Computed values

formula  space group  system  functional  remark  result
antiperovskite Sc3InN  #221  external pressure of 3 GPa  DFT-PBEsol  -  N(E) within ~0.2 eV of EF 0.445 states/eV per atom
YO2  #136  -  DFT-PBEsol  -  N(E) within ~0.2 eV of EF 1.724 states/eV per atom; structural energy difference relative to the C2/m form 528.6 meV atom⁻¹
Hf2TlC  #194  uniaxial [0001] strain of +1.5%  DFT (LDA)  -  N(E) within ~0.2 eV of EF 0.249 states/eV per atom
La4BiSbSe2  #10  -  AM05  -  N(E) within ~0.2 eV of EF 0.465 states/eV per atom
Cd3PbTe4  #221  -  TM  -  N(E) within ~0.2 eV of EF 0.237 states/eV per atom
Pd5S  #12  -  DFT-PBEsol  -  N(E) within ~0.2 eV of EF 0.820 states/eV per atom; VRH shear modulus G 46.01 GPa; VRH-averaged elastic modulus E 127.2 GPa; Voigt-Reuss-Hill Poisson ratio ν_VRH 0.382; vL (polycrystal) 4.721 km s⁻¹; aggregate shear-wave velocity VS 2.062 km s⁻¹
MnCo4Ni  #10  -  DFT-PBEsol  -  N(E) within ~0.2 eV of EF 1.264 states/eV per atom; spin polarization near the Fermi level -20.26 %; highest spin moment of any atom 2.173 μB
RuRh2Al3  P4/mmm  -  DFT-r2SCAN  -  N(E) within ~0.2 eV of EF 0.259 states/eV per atom
MnCu4Hg5  #123  biaxial ε∥ = -1.2%, (001) plane  OFR2  -  N(E) within ~0.2 eV of EF 0.337 states/eV per atom; spin polarization near the Fermi level -16.15 %; highest spin moment of any atom 3.976 μB
Pd2AuNiSn4  #164  -  mBEEF  -  N(E) within ~0.2 eV of EF 0.432 states/eV per atom
Y4BiSb3  #65  external pressure of 2 GPa  DFT-PBEsol  -  N(E) within ~0.2 eV of EF 0.151 states/eV per atom
hcp Au  P63/mmc  -  DFT-PBEsol  -  N(E) within ~0.2 eV of EF 0.297 states/eV per atom; avg. Fermi velocity vF 12.91 10⁵ m/s
Sc3Co2Al4  #174  spin polarization neglected  r2SCAN-L  -  N(E) within ~0.2 eV of EF 0.736 states/eV per atom
EuCu  #194  -  PBEsol+SOC  -  N(E) within ~0.2 eV of EF 2.221 states/eV per atom; highest spin moment of any atom 6.579 μB; maximum absolute local orbital moment 0.325 μB
Ti3VCN  #38  -  vdW-DF2  -  N(E) within ~0.2 eV of EF 0.510 states/eV per atom
Mo2NiPt  #25  -  TM  -  N(E) within ~0.2 eV of EF 0.805 states/eV per atom; avg. Fermi velocity vF 3.310 10⁵ m/s
BaPb3  #221  -  DFT-r2SCAN  doubtful  N(E) within ~0.2 eV of EF 0.369 states/eV per atom; avg. Fermi velocity vF 4.470 10⁵ m/s
TiNb5NiPt  #25  biaxial ε∥ = +1.5%, (100) plane  DFT-r2SCAN  -  N(E) within ~0.2 eV of EF 0.784 states/eV per atom; elastic strain energy 9.204 meV atom⁻¹; half-trace of the in-plane stress tensor (compression negative) 5.822 GPa
W2TiSe6  #187  lattice parameters set to W2TiS6 values  MS1  -  N(E) within ~0.2 eV of EF 0.143 states/eV per atom
delafossite PtCoO2  -  uniaxial [1-100] strain of -1%  DFT-r2SCAN  -  N(E) within ~0.2 eV of EF 0.120 states/eV per atom; elastic strain energy 0.951 meV atom⁻¹; uniaxial stress (tension positive) -3.028 GPa
MgY2Ag  #225  -  AM05  -  N(E) within ~0.2 eV of EF 1.246 states/eV per atom; avg. Fermi velocity vF 2.489 10⁵ m/s
GeSi6C  #38  uniaxial [001] strain of +0.75%  DFT-r2SCAN  -  N(E) within ~0.2 eV of EF 0.062 states/eV per atom; elastic strain energy 0.440 meV atom⁻¹; uniaxial stress (tension positive) 1.097 GPa
Nb3Co2Cu  P4/mmm  -  DFT-r2SCAN  -  N(E) within ~0.2 eV of EF 0.936 states/eV per atom
CoWAs2  #194  lattice parameters set to CoWP2 values  DFT-PBEsol  -  N(E) within ~0.2 eV of EF 0.427 states/eV per atom